clean Ge(001)-2×1, strained by −3.0% in its plane, reaction PH3(g) → PH2* + H* (dissociative adsorption) at the two atoms of one dimer (bare Ge and bare Ge), 2.41 nm² cell
functional: r2SCAN+rVV10
P-Ge distance at the transition state (a bond that the reaction forms): 2.35 Å
H-Ge distance at the transition state (a bond that the reaction forms): 1.93 Å
P-H distance at the transition state (a bond that the reaction breaks): 1.65 Å
lower bound on the transition state's imaginary frequency: 891 cm-1